Computed values

LAK predicts that Ge2O5SbSc in P3m1 has a density of states N(E) averaged over approximately EF ± 0.2 eV of 0.187 states/eV per atom.

GGA-PBE gives platinum palladium nickel silicide (PtPdNi2Si4) in Pm (+2% equibiaxial strain in (100), other strain components zero) a density of states N(E) averaged over approximately EF ± 0.2 eV of 0.301 states/eV per atom, a strain energy per atom of 11.84 meV atom⁻¹ and an average in-plane stress (tensile positive) of 6.606 GPa.

LDA gives tantalum titanium carbide (Ta3TiC4) in Pmmm (+3% [010] uniaxial strain, lateral dimensions fixed) (remark: doubtful: the k-mesh, or the interpolation on it, may be too coarse) a density of states N(E) averaged over approximately EF ± 0.2 eV of 0.325 states/eV per atom.

GGA-PBE predicts that the Ru-Ni compound Ru3Ni in P-6m2 ((0001) plane strained biaxially by +3%) has a density of states N(E) averaged over approximately EF ± 0.2 eV of 1.060 states/eV per atom, an average band velocity magnitude at EF of 3.829 10⁵ m/s, a strain energy per atom of 38.76 meV atom⁻¹ and an average in-plane stress (tensile positive) of 14.51 GPa.